Calculations on Ag2NiSn [Pm] (+3.6% biaxial strain in the (001) plane) with DFT (PBEsol) yield a V/N of 17.2 Å³/atom.